At the DFT (r2SCAN) level, an O atom (bonded to 3 In; 3.29 Å from the defect) at an O vacancy holding one H (charge -1; as H on metal; the missing O was bonded to 3 In and 1 Zn; nearest metals Zn at 1.6 Å, In at 2.0 Å, In at 2.3 Å, In at 2.5 Å and Ga at 3.6 Å) in am-InGaZnO4 (remark: not checked against measurements; a learned potential made the glass; metals trap two of the electrons, and in HSE06 such forms are almost never as stable as charge +1; without the cell's charged background, about 0.2 eV higher per unit of positive charge; with the core hole its sign may differ) shows an initial-state O 1s binding-energy shift (relative to its element's mean in the defect-free film) of -0.72 eV and an initial-state O 1s binding-energy shift (relative to the same atom without the defect) of 0.00 eV. At the DFT (r2SCAN) level, an O atom (bonded to 3 In and 1 Ga; 3.33 Å from the defect) at an O vacancy (charge +2; the missing O was bonded to 2 In and 2 Zn; nearest metals In at 2.0 Å, Zn at 2.4 Å, In at 2.7 Å, Zn at 2.8 Å and In at 3.4 Å) in a-InGaZnO (In:Ga:Zn = 4:1:1) (remark: not checked against measurements; a learned potential made the glass; includes a lasting rearrangement of the glass; without the cell's charged background, about 0.2 eV higher per unit of positive charge; with the core hole its sign may differ) shows an initial-state O 1s binding-energy shift (relative to its element's mean in the defect-free film) of 0.30 eV and an initial-state O 1s binding-energy shift (relative to the same atom without the defect) of 0.30 eV. At the DFT (r2SCAN) level, an O atom (bonded to 1 Ga and 3 Zn; 2.46 Å from the defect) at interstitial H (charge -1; as a hydroxyl; nearest metals Ga at 2.4 Å, Zn at 2.4 Å, Zn at 2.6 Å, Zn at 2.7 Å and Zn at 2.9 Å) in amorphous In-Ga-Zn oxide (In:Ga:Zn = 2:1:2) (remark: not checked against measurements; a learned potential made the glass; metals trap two of the electrons, and in HSE06 such forms are almost never as stable as charge +1; includes a lasting rearrangement of the glass; without the cell's charged background, about 0.2 eV higher per unit of positive charge; with the core hole its sign may differ) shows an initial-state O 1s binding-energy shift (relative to its element's mean in the defect-free film) of -0.48 eV and an initial-state O 1s binding-energy shift (relative to the same atom without the defect) of -0.68 eV. At the DFT (r2SCAN) level, an O atom (bonded to 1 In, 2 Ga and 1 Zn; 3.65 Å from the defect) at interstitial H (charge -1; as a hydroxyl; nearest metals Ga at 2.4 Å, Ga at 2.7 Å, In at 2.7 Å, Ga at 2.8 Å and Ga at 3.1 Å) in a-InGaZnO (In:Ga:Zn = 2:1:1) (remark: not checked against measurements; a learned potential made the glass; the structure isn't a minimum in HSE06; it may ionize in a larger cell; metals trap two of the electrons, and in HSE06 such forms are almost never as stable as charge +1; without the cell's charged background, about 0.2 eV higher per unit of positive charge; with the core hole its sign may differ) shows an initial-state O 1s binding-energy shift (relative to its element's mean in the defect-free film) of 0.82 eV and an initial-state O 1s binding-energy shift (relative to the same atom without the defect) of 0.07 eV. According to DFT (r2SCAN), an O atom (bonded to 3 In and 1 Zn; to 3 In without the defect; 2.46 Å from the defect) at interstitial H (charge -1; as H on metal; nearest metals In at 2.0 Å, In at 2.0 Å, In at 2.7 Å, In at 3.1 Å and In at 3.2 Å) in amorphous In-Zn-O with In:Zn = 5:1 (remark: not checked against measurements; a learned potential made the glass; usually not the lowest form at this charge; includes a lasting rearrangement of the glass; without the cell's charged background, about 0.2 eV higher per unit of positive charge; with the core hole its sign may differ) has an initial-state O 1s binding-energy shift (relative to its element's mean in the defect-free film) of 0.15 eV and an initial-state O 1s binding-energy shift (relative to the same atom without the defect) of 0.18 eV. At the DFT (r2SCAN) level, an O atom (neighbours Ga at 1.87 Å (which has 4 O), Ga at 1.95 Å (4 O), Ga at 2.14 Å (5 O), Ga at 2.30 Å (6 O); 3.93 Å from the defect) at an O vacancy holding one H (charge +1; as H on metal; the missing O was bonded to 1 In and 2 Ga; nearest metals Ga at 1.9 Å, In at 2.5 Å, Ga at 2.9 Å, Ga at 2.9 Å and Ga at 3.3 Å) in a-InGaZnO (In:Ga:Zn = 1:4:1) (remark: not checked against measurements; a learned potential made the glass; without the cell's charged background, about 0.2 eV higher per unit of positive charge; with the core hole its sign may differ) shows an initial-state O 1s binding-energy shift (relative to its element's mean in the defect-free film) of 0.37 eV and an initial-state O 1s binding-energy shift (relative to the same atom without the defect) of 0.91 eV. According to DFT (r2SCAN), an O atom (bonded to 2 In and 1 Ga; 2.90 Å from the defect) at an O vacancy holding two H (charge 0; as two H on metals; the missing O was bonded to 4 In; nearest metals In at 1.9 Å, In at 2.2 Å, In at 2.4 Å, In at 2.4 Å and Ga at 3.4 Å) in a-InGaZnO (In:Ga:Zn = 3:1:2) (remark: not checked against measurements; a learned potential made the glass; with the core hole its sign may differ) has an initial-state O 1s binding-energy shift (relative to its element's mean in the defect-free film) of -0.29 eV and an initial-state O 1s binding-energy shift (relative to the same atom without the defect) of 0.07 eV. According to DFT (r2SCAN), an O atom (bonded to 2 In and 2 Zn; 3.10 Å from the defect) at an O vacancy (charge +2; the missing O was bonded to 3 In; nearest metals In at 2.1 Å, In at 2.3 Å, In at 2.9 Å, Zn at 2.9 Å and Zn at 3.1 Å) in amorphous In-Zn oxide (In:Zn = 1:5) (remark: not checked against measurements; a learned potential made the glass; includes a lasting rearrangement of the glass; without the cell's charged background, about 0.2 eV higher per unit of positive charge; with the core hole its sign may differ) has an initial-state O 1s binding-energy shift (relative to its element's mean in the defect-free film) of -0.35 eV and an initial-state O 1s binding-energy shift (relative to the same atom without the defect) of 0.06 eV. At the DFT (r2SCAN) level, an O atom (of a hydroxyl; neighbours In at 2.11 Å (which has 4 O), In at 2.18 Å (6 O); H at 0.992 Å; 0.99 Å from the defect) at an O vacancy holding two H (charge +2; as one H on metal and a hydroxyl; the missing O was bonded to 2 In and 2 Zn; nearest metals Zn at 1.9 Å, In at 2.0 Å, In at 2.3 Å, Zn at 3.0 Å and Zn at 3.5 Å) in amorphous In-Zn-O with In:Zn = 1:2 (remark: not checked against measurements; a learned potential made the glass; without the cell's charged background, about 0.2 eV higher per unit of positive charge; with the core hole its sign may differ) shows an initial-state O 1s binding-energy shift (relative to its element's mean in the defect-free film) of 0.38 eV and an initial-state O 1s binding-energy shift (relative to the same atom without the defect) of 0.73 eV. At the DFT (r2SCAN) level, an O atom (of a hydroxyl; neighbours Zn at 1.99 Å (which has 4 O), In at 2.19 Å (4 O), In at 2.35 Å (6 O); H at 1.010 Å; 1.01 Å from the defect) at an O vacancy holding two H (charge +2; as one H on metal and a hydroxyl; the missing O was bonded to 2 In and 1 Zn; nearest metals Zn at 1.9 Å, In at 2.0 Å, In at 2.3 Å, In at 3.2 Å and In at 3.4 Å) in amorphous In-Zn-O with In:Zn = 1:1 (remark: not checked against measurements; a learned potential made the glass; without the cell's charged background, about 0.2 eV higher per unit of positive charge; with the core hole its sign may differ) shows an initial-state O 1s binding-energy shift (relative to its element's mean in the defect-free film) of 0.83 eV and an initial-state O 1s binding-energy shift (relative to the same atom without the defect) of 1.19 eV. At the DFT (r2SCAN) level, an O atom (of a hydroxyl; neighbours In at 2.24 Å (which has 6 O), In at 2.28 Å (5 O), In at 2.29 Å (6 O); H at 0.976 Å; 0.98 Å from the defect) at interstitial H (charge -1; as a hydroxyl; nearest metals In at 2.6 Å, In at 2.7 Å, Ga at 2.8 Å, In at 2.8 Å and In at 3.0 Å) in amorphous In-Ga-O with In:Ga = 1:1 (remark: not checked against measurements; a learned potential made the glass; the structure isn't a minimum in HSE06; metals trap two of the electrons, and in HSE06 such forms are almost never as stable as charge +1; includes a lasting rearrangement of the glass; without the cell's charged background, about 0.2 eV higher per unit of positive charge; with the core hole its sign may differ) shows an initial-state O 1s binding-energy shift (relative to its element's mean in the defect-free film) of 0.98 eV and an initial-state O 1s binding-energy shift (relative to the same atom without the defect) of 1.45 eV. According to DFT (r2SCAN), an O atom (bonded to 2 In, 1 Ga and 1 Zn; to 1 In, 1 Ga and 1 Zn without the defect; 3.65 Å from the defect) at an O vacancy holding one H (charge -1; as H on metal; the missing O was bonded to 1 In, 1 Ga and 1 Zn; nearest metals Ga at 1.6 Å, In at 2.2 Å, Zn at 2.9 Å, In at 3.3 Å and In at 3.5 Å) in a-InGaZnO (In:Ga:Zn = 5:1:6) (remark: not checked against measurements; a learned potential made the glass; it may ionize in a larger cell; metals trap two of the electrons, and in HSE06 such forms are almost never as stable as charge +1; without the cell's charged background, about 0.2 eV higher per unit of positive charge; with the core hole its sign may differ) has an initial-state O 1s binding-energy shift (relative to its element's mean in the defect-free film) of -0.09 eV and an initial-state O 1s binding-energy shift (relative to the same atom without the defect) of 0.11 eV. According to DFT (r2SCAN), an O atom (bonded to 1 In and 2 Ga; 3.81 Å from the defect) at interstitial H (charge -1; as H on metal; nearest metals Ga at 1.5 Å, Ga at 2.6 Å, Ga at 2.9 Å, In at 2.9 Å and In at 3.3 Å) in amorphous In-Ga-O with In:Ga = 2:1 (remark: not checked against measurements; a learned potential made the glass; usually not the lowest form at this charge; includes a lasting rearrangement of the glass; without the cell's charged background, about 0.2 eV higher per unit of positive charge; with the core hole its sign may differ) has an initial-state O 1s binding-energy shift (relative to its element's mean in the defect-free film) of 0.03 eV and an initial-state O 1s binding-energy shift (relative to the same atom without the defect) of -0.52 eV. According to DFT (r2SCAN), an O atom (bonded to 3 Ga; 3.55 Å from the defect) at interstitial H (charge -1; as H on metal; nearest metals Ga at 1.6 Å, Ga at 2.3 Å, Ga at 2.6 Å, Ga at 2.7 Å and Ga at 3.1 Å) in am-Ga2O3 (remark: not checked against measurements; a learned potential made the glass; usually not the lowest form at this charge; includes a lasting rearrangement of the glass; without the cell's charged background, about 0.2 eV higher per unit of positive charge; with the core hole its sign may differ) has an initial-state O 1s binding-energy shift (relative to its element's mean in the defect-free film) of 0.31 eV and an initial-state O 1s binding-energy shift (relative to the same atom without the defect) of -0.04 eV. According to DFT (r2SCAN), an O atom (neighbours Ga at 1.86 Å (which has 4 O), Zn at 2.02 Å (4 O), Zn at 2.12 Å (4 O), Ga at 2.17 Å (4 O); 2.31 Å from the defect) at interstitial H (charge -1; as H on metal; nearest metals Ga at 1.6 Å, Zn at 1.8 Å, Zn at 2.8 Å, Ga at 2.9 Å and Ga at 2.9 Å) in amorphous Ga-Zn oxide (Ga:Zn = 1:2) (remark: not checked against measurements; a learned potential made the glass; usually not the lowest form at this charge; without the cell's charged background, about 0.2 eV higher per unit of positive charge; with the core hole its sign may differ) has an initial-state O 1s binding-energy shift (relative to its element's mean in the defect-free film) of 0.22 eV and an initial-state O 1s binding-energy shift (relative to the same atom without the defect) of -0.59 eV. According to DFT (r2SCAN), an O atom (bonded to 1 In and 3 Zn; 3.56 Å from the defect) at an O vacancy holding one H (charge +1; as H on metal; the missing O was bonded to 1 In and 3 Zn; nearest metals In at 1.9 Å, Zn at 2.0 Å, Zn at 2.0 Å, Zn at 2.3 Å and Zn at 3.4 Å) in amorphous In-Zn-O with In:Zn = 1:3 (remark: not checked against measurements; a learned potential made the glass; includes a lasting rearrangement of the glass; without the cell's charged background, about 0.2 eV higher per unit of positive charge; with the core hole its sign may differ) has an initial-state O 1s binding-energy shift (relative to its element's mean in the defect-free film) of -0.02 eV and an initial-state O 1s binding-energy shift (relative to the same atom without the defect) of 0.18 eV.